DFT results

r²SCAN+rVV10 predicts that a gain peak (mostly the antisymmetric deformation of CH3 bonded to Si) in the infrared difference spectrum (after less before, reacting groups only, field normal to the surface, 20 cm-1 line width) of the step SiH3CH3(g) → SiH2CH3* + H* (at the two atoms of one dimer (bare Si and bare Ge)) on Si(001)-2×1 surface without adsorbates (simulation cell of 2.4 nm²) (remark: not checked against measurements; this method's intensities are noisy on Si and Ge, and weak ones by twofold or more; the product may have lower forms) has an infrared intensity gained (per cell, as that of one line of the same height) of 4.7 km/mol.
r²SCAN+rVV10 gives a gain peak (mostly the symmetric C-H stretch of CH3 bonded to N; the lower in wavenumber of 2 such) in the infrared difference spectrum (after less before, reacting groups only, field normal to the surface, 20 cm-1 line width) of the step O-H* + SiMe2(NMe2)2 → O-SiMe(NMe2)2* + CH4 on Q³ α-cristobalite SiO2(101) surface (4.9 SiOH nm⁻²) (simulation cell of 1.6 nm²) (remark: not checked against measurements; the product may have lower forms) an infrared intensity gained (per cell, as that of one line of the same height) of 71 km/mol.